DFT results

Q: What does rev-vdW-DF2 give for the band of the scissor of CH2 bonded to C and Si (one mode per cell) at the reacting site after the step O-H* + Si(nPr)Cl3 → O-Si(nPr)Cl2* + HCl on hydroxylated monoclinic HfO2(-111), with 2.3 terminal OH and 2.3 bridging OH per nm² (1.3 nm² cell) (remark: not checked against measurements; the product may have lower forms)?
A: The out-of-plane IR intensity per cell is 1.3 km/mol.

Q: What does r2SCAN+rVV10 give for the band of the symmetric C-H stretch of CH3 bonded to N (one mode per cell) at the reacting site after the step SiMe3(NMe2) → SiMe3* + NMe2* on Ru(0001), with a quarter layer of O in hcp hollows (2×2) (1.0 nm² cell) (remark: not checked against measurements; the product may have lower forms)?
A: The out-of-plane IR intensity per cell is 10 km/mol.